First-principles data

hybrid DFT (HSE06) run on Ti3SiO8 (Cm), Hf substituting for Ti (5-fold site), 1 in 9 (remark: doubtful: two programs disagree under PBEsol) finished: ΔE_sub = -0.27 eV
DFT (PBEsol) run on AlB2-type zirconium diboride (P6/mmm, hexagonal), Ir_{Zr} defect, on 1 of 8 sublattice sites finished: ΔE_sub = 4.95 eV
SG4 run on ordered Mg0.75Hg0.25Se (P-43m, cubic), As_{Se} defect, on 1 of 16 sublattice sites (remark: doubtful: it includes the strain energy of another functional's geometry) finished: ΔE_sub = 2.63 eV
rVV10 run on SbAsTe3 (C2/m, monoclinic), S_{Sb} defect, on 1 of 6 sublattice sites finished: ΔE_sub = 1.12 eV